Calculated properties

Q: What does rMGGAC give for a sheet of KOsOBr4?
A: The DOS within ~0.4 eV of E_F is 0.463 states/eV per atom.

Task: estimate the vdW-DF2 result for SnGe2 (Cm) (remark: doubtful: the average over energy may be far from the value at the Fermi level itself, and can even change the other way).
Answer: DOS within ~0.4 eV of E_F 0.108 states/eV per atom

Q: What does r²SCAN give for neutral C_{Ge} (site 1 of 4) in Ge2Si3C2 (Cm) (supercell of 42 atoms)?
A: The DOS within ~0.4 eV of E_F is 0.111 states/eV per atom.

Task: estimate the r²SCAN result for MnIn2SnO6 (R-3) (remark: not the ground state).
Answer: DOS within ~0.4 eV of E_F 0.135 states/eV per atom, spin polarization P close to the Fermi level 98.73 % and largest local magnetic moment (spin contribution) 4.405 Bohr magnetons

Q: What does HSE06 give for MnAu7 (I4/mmm)?
A: The DOS within ~0.4 eV of E_F is 0.263 states/eV per atom and the largest local magnetic moment (spin contribution) is 4.625 Bohr magnetons.

Q: What does GGA-PBEsol give for Mg_{Sc} in YScAl4 (F-43m) (1-in-8 replacement)?
A: The DOS within ~0.4 eV of E_F is 0.545 states/eV per atom.

Q: What does TM give for Cu_{Pd} (site 2 of 3) in La2Pd4AuSb3 (C222) (1-in-12 replacement)?
A: The DOS within ~0.4 eV of E_F is 0.431 states/eV per atom.

Q: What does GGA-PBEsol give for TaNbCAs (P63mc)?
A: The DOS within ~0.4 eV of E_F is 0.340 states/eV per atom.